Computed values

formula  symmetry  system  functional  remark  result
Si–O bond cleavage in Si(OSiH3)3-OH (a cluster model of SiO2) by F⁻ in aqueous solution  -  3 further explicit waters, etchant at 1 mol/L, associative path  ωB97M-V/SMD//B3LYP-D4  this method missed its lab check; the change with temperature is unreliable  free energy of activation ΔG_act (80 °C, max. rise from reactants or any prior minimum) 102.3 kJ mol⁻¹; base-10 logarithm of the per-bond Eyring rate in s⁻¹ at 80 °C and an etchant concentration of 1 mol L⁻¹ -2.3
Si  Fd-3m  cleavage through a sheet of Bi on Si sites in the (111) plane, 1.95 Bi per nm² or 1 per 4 primitive cells of the plane, neutral cell, cut between atomic planes 2.36 Å apart  r2SCAN  on a k-mesh that may miss the band edges  theoretical E_g with the two halves rigidly pulled apart by 0.25 Å 0.00 eV; theoretical E_g with the two halves rigidly pulled apart by 0.45 Å 0.00 eV; theoretical E_g with the two halves rigidly pulled apart by 0.56 Å 0.00 eV; theoretical E_g with the two halves rigidly pulled apart by 0.65 Å 0.00 eV; theoretical E_g with the two halves rigidly pulled apart by 0.9 Å 0.00 eV; theoretical E_g with the two halves rigidly pulled apart by 1.4 Å 0.00 eV
gaseous SnCp⁻  -  triplet, rearranged, anion of: (cyclopentadienyl)tin  B2GP-PLYP-D3(BJ)//ωB97X-D3(BJ)  the singlet is spin-contaminated, so the true gap is probably about twice this  singlet–triplet electronic energy gap (E_S − E_T) 0.22 eV
the aqueous conversion of [Co(S2O3)(H2O)5] (octahedral, quartet, ligand bound by 1 S) to [Co(S2O3)(H2O)3] (trigonal bipyramidal, quartet, ligand bound by 1 S and 1 sulfuryl O)  -  balanced by liquid water; ligand, in any protonation state: thiosulfate  PBE0-D3(BJ)/SMD//B3LYP-D4 with no outer waters  not checked against measurements  ΔG° at 25 °C 4.1 kJ mol⁻¹
H(ads) on Mo(110) predosed with Br to 6.2 atoms per nm²  -  1.12 nm² cell  rev-vdW-DF2  -  net charge of the adsorbed species by Bader analysis -0.42 e; Δφ on adsorption 0.01 eV; harmonic ν_max of the adsorbate 1212 cm⁻¹
4H-SiC  P63mc  F on C's site next to a vacancy of C, 4H polytype, charge -1, C1 symmetry  PBEsol at r2SCAN's lattice  -  bond length r(F–Si) in the defect centre 1.636 Å
bare RuAl(110) following fluorine adsorption, 8.0 × 10¹⁴ cm⁻² F added  -  1.00 nm² cell  rev-vdW-DF2//r2SCAN+rVV10  a rebuilt layer, which a real surface needn't reach; r2SCAN+rVV10 missed its lab check on level shifts; r2SCAN+rVV10's magnetism here may be an artefact  work function 4.60 eV; work function change relative to the unmodified surface -0.33 eV
pristine (100) surface of TiN  -  reaction [C5H9O2]* + Ru(EtCp)2 → EtCp* + [C5H9O2]Ru(EtCp)* (Ru(EtCp)2 = bis(ethylcyclopentadienyl)ruthenium) at a full inhibitor layer of pivalic acid (bound by tBuCOOH → C5H9O2* + ½ H2; 3.9 per nm²), 1.78 nm² cell  optB88-vdW//r2SCAN+rVV10  not checked against measurements; from a constrained structure, not a true saddle; its electronic state is in doubt; the reference layer relaxed to a lower form  energy barrier with respect to the adsorbed state 10.31 eV
the gas-phase reaction Ir(iPr-amd)(cod) + NH3 → Ir(NH2)(cod) + HiPr-amd  -  cod: 1,5-cyclooctadiene, iPr-amd: N,N'-diisopropylacetamidinato  transition-state theory on ωB97M-V//PBE0-D3(BJ)  not checked against measurements; the saddle lies below the separated products; a species has a lower, rearranged form; the barrier from the reactants' complex may be much higher  log10 of the pseudo-first-order rate constant in s⁻¹ at 100 Pa of co-reactant and 200 °C -7.2; log10 of the pseudo-first-order rate constant in s⁻¹ at 100 Pa of co-reactant and 300 °C -4.1; log10 of the pseudo-first-order rate constant in s⁻¹ at 100 Pa of co-reactant and 400 °C -2.0
NH3-aided B-O hydrolysis step in the aqueous etching of borosilicate glass (cluster model B(OH)2-OSi(OH)3)  -  3 further explicit waters, etchant at 1 mol/L, associative path  ωB97M-V/SMD//B3LYP-D4  this method missed its lab check  gas-phase electronic contribution to the activation free energy at 25 °C -46.0 kJ mol⁻¹; implicit solvation contribution to the free energy barrier at 25 °C 18.4 kJ mol⁻¹; contribution of the zero-point energy change to the free energy of activation at 25 °C 10.3 kJ mol⁻¹; thermal enthalpy part of the Gibbs energy barrier at 25 °C -3.5 kJ mol⁻¹; −TΔ‡S (25 °C) 61.6 kJ mol⁻¹
As1 Ba1 Cu1  P63/mmc  r2SCAN structure  r2SCAN + spin-orbit coupling + Boltzmann transport with a constant relaxation time  the same calculation in r2SCAN missed its lab check on Hall coefficients for a constant mean free path; without dispersion, so weakly bound layers or chains may lie too far apart; its Fermi surface is small, so slight doping could change this greatly; it has a gap, or nearly one, in some functional, so may be no metal; the mean Hall coefficient's sign depends on the scattering that is assumed; so anisotropic that a polycrystal's value can lie far from the mean  low-field ordinary Hall constant at 295 K for a field applied along the a direction (positive if hole-like) -31.5 ×10⁻¹⁰ m³/C; low-field ordinary R_H (295 K, H ∥ c) 384 ×10⁻¹⁰ m³/C; ordinary Hall coefficient R_0 in the weak-field limit at 295 K, averaged over directions (negative for electron-like carriers) 107 ×10⁻¹⁰ m³/C
uptake of dissolved HF by the aqueous [VO2(H2O)4]⁺ cation to form [VOF(OH)(H2O)3]⁺ with loss of one H2O  -  -  PBE0-D3(BJ)/SMD//B3LYP-D4 with 12 explicit outer waters  not checked against measurements, and ωB97M-V/SMD's mean absolute error on binding constants is 1.8 log units  common logarithm of the reaction equilibrium constant at 25 °C 0.8
neutral Si–N bond hydrolysis in Si(CH3)2(NH2)–NHSiH3 (SiCN cluster model) in water  -  3 further explicit waters, in pure water, direct path with no adduct  r2SCAN-D4/SMD//B3LYP-D4  this method missed its lab check; the change with temperature is unreliable; a lower path may exist; ωB97M-V's Si-N barriers are far below those from measured etch rates  log10 of the per-bond transition state theory rate in s⁻¹ at 80 °C in pure H2O -4.8; log10 of the per-bond transition state theory rate in s⁻¹ at 160 °C in pure H2O -3.2
isolated neutral Be–Cr atom pair  -  lowest electronic state found, relative to the separate atoms  scalar-relativistic CCSD(T)  not checked against measurements  V(r = 0.7 Å) 84.99 eV; V(r = 0.8 Å) 50.10 eV; V(r = 0.9 Å) 30.27 eV; V(r = 1 Å) 19.26 eV; V(r = 1.1 Å) 13.22 eV; V(r = 1.2 Å) 9.449 eV
Hf0.5Zr0.5O2:Ge (Pca2₁, Ge on 6.25% of cation sites)  -  (111) film at -1% biaxial strain, one quasi-random Hf15Zr15Ge2O64 cell, uniform polarization reversal with the polar and spacer layers swapping roles  r2SCAN+rVV10  not checked against measurements  switching barrier E_b 30.0 meV per formula unit; energy of the polarization-reversed state with respect to the starting state, for a fixed dopant arrangement -0.1 meV per formula unit; P_s along c (ΔP/2) 46.7 μC cm⁻²; out-of-plane P_s 27.6 μC cm⁻²
F absorbed interstitially just under the Al-terminated (001) surface of CuAl2 (θ phase)  -  the most weakly bound atom of an adsorbed layer of 9.6 F atoms/nm² (7 per cell), with the others left on the surface, most stable site 2.15 to 5 Å deep  rev-vdW-DF2  the layer reconstructs the surface, and other reconstructions may be lower  maximum host-atom displacement induced by all F atoms in the cell 2.55 Å; substrate deformation energy per supercell caused by all its F atoms 3.47 eV